{"compound": "cubic titanium thallium carbide (Ti3TlC)", "space_group": "#221", "method": "r2SCAN", "solar absorptance of a flat surface [%]": 50, "visible light transmittance of a film 200 nm thick [%]": 0.00, "localised surface plasmon Q factor (−ε1/ε2) for 555 nm light": 0.00, "optical reflectivity at a wavelength of 555 nm [%]": 50}
{"compound": "orthorhombic manganese iridium silicide (MnIrSi)", "space_group": "#62", "system": "(102) face", "method": "r2SCAN", "surface energy per unit area [J m⁻²]": 2.06}